{"formula": "a (10-13) grain boundary in Ru with S in hole 1", "xc": "HSE06 (on a learned potential's structure, mesh ang: 24)", "segregation energy per defect [eV]": -0.99}